MgTiCu4In2 in P4/mmm
functional: HSE06
electronic density of states near the Fermi level (within about 0.4 eV): 0.278 states/eV per atom

Ir4 Mg3 Zr1 in P4/mmm, neutral magnesium-on-iridium antisite defect (Mg_Ir), calculated in a cell of 32 atoms
functional: GAM
electronic density of states near the Fermi level (within about 0.4 eV): 0.344 states/eV per atom